First-principles data

Task: estimate the DFT (r2SCAN) result for magnesium cadmium mercury selenide (MgCdHgSe3) (space group P3m1, trigonal) (-0.8% equibiaxial strain in (11-20)).
Answer: average electron effective mass 0.08 m_0